Simulation summary

formula & symmetry & system & expt. & theory & remark & result \\
\hline
Ga$_3$Al$_2$AsSb$_4$ & No. 160 & -1.6% strain applied along the [0001] axis & - & PET-MAD-S 1.6 (machine-learned potential) & - & strain energy 2.238 meV/atom; axial stress under uniaxial loading (tensile positive) -1.573 GPa \\
Ti-Fe-Ru-Pd compound Ti$_8$FeRuPd$_2$ & No. 139 & - & - & hybrid DFT (HSE06) & - & electronic DOS in a window of about ±0.4 eV centered on the Fermi energy 0.549 states/eV per atom \\
Mo-Fe-Ir compound MoFeIr$_2$ & No. 119 & - & - & hybrid DFT (HSE06) & - & calculated bandgap 0.0 eV \\
Ag-In compound AgIn$_2$ & No. 225 & keeping the CuIn$_2$ lattice & unstrained AgIn2 (C16, I4/mcm): band gap = 0 eV (a metal, no gap) & PBEsol+SOC & - & calculated bandgap 0.0 eV \\
yttrium chromium fluoride YCrF$_6$ & No. 148 & -1.5% isotropic strain within the (0001) plane & - & DFT (r2SCAN) & - & highest spin moment of any atom 2.550 Bohr magnetons; strain energy -1.915 meV/atom; avg. in-plane stress (+ = tension) 0.414 GPa \\
LuMgNO & No. 123 & +3% isotropic strain within the (110) plane & - & rev-vdW-DF2 & - & strain energy 22.62 meV/atom; avg. in-plane stress (+ = tension) 9.478 GPa \\
HP3-SiS$_2$ & - & -4.5% [001] uniaxial strain, lateral dimensions fixed & - & DFT-PBEsol & - & strain energy 7.655 meV/atom; axial stress under uniaxial loading (tensile positive) -2.285 GPa \\
strontium barium titanium nitride SrBaTi$_2$N$_4$ & No. 99 & - & - & DFT (r2SCAN) & - & lowest zone-center optical phonon frequency (negative if imaginary) 95.66 cm-1; average lattice thermal conductivity at 300 K 7.577 W/m·K; phonon thermal conductivity κ$_{ph}$ in the plane normal to c at 300 K 8.640 W/m·K; c-axis lattice thermal conductivity at 300 K 5.452 W/m·K; κ$_l$,avg (300 K, no isotope scattering) 7.623 W/m·K \\
Au-Ag compound AuAg$_2$ & No. 12 & -0.75% isotropic strain within the (001) plane & - & EAM (force field) & without LO-TO splitting & ω$_{max}$(Γ) 170 cm-1 \\
K$_2$Cd$_2$OSe$_2$ & No. 12 & - & - & MACE-MPA-0 (machine-learned potential) & - & bulk modulus 22 GPa \\
barium zinc silver germanide BaZn$_2$AgGe & No. 107 & - & - & DFT (r2SCAN) & - & electronic DOS in a window of about ±0.2 eV centered on the Fermi energy 0.368 states/eV per atom; polarization-averaged intraband plasma energy 4.811 eV; ω$_p$ (basal plane) 4.732 eV; intraband plasma energy for polarisation parallel to the c axis 4.966 eV; ⟨ρλ⟩ (orientational average) 16.12 10⁻¹⁶ Ω m²; ρλ perpendicular to the c-axis 15.41 10⁻¹⁶ Ω m² \\
lead titanium oxide Pb$_2$Ti$_3$O$_8$ & No. 12 & - & - & DFT-PBEsol & without LO-TO splitting & ω$_{max}$(Γ) 661 cm-1 \\
cubic CaSiO$_3$ perovskite & No. 221 & +1.5% isotropic strain within the (110) plane & - & rigid-ion Morse (force field) & - & lowest zone-center optical phonon frequency (negative if imaginary) 212.1 cm-1 \\
Lu-Al compound LuAl & No. 221 & +1.6% strain applied along the [001] axis & - & optB86b-vdW & - & lowest zone-center optical phonon frequency (negative if imaginary) 232.7 cm-1 \\
titanium zinc germanide Ti$_2$ZnGe & No. 139 & - & - & hybrid DFT (HSE06) & without LO-TO splitting & ω$_{max}$(Γ) 303 cm-1 \\
antiperovskite Sc3InN & Pm-3m & -3% uniaxial strain along [111] & - & HISS & without LO-TO splitting & ω$_{max}$(Γ) 506 cm-1 \\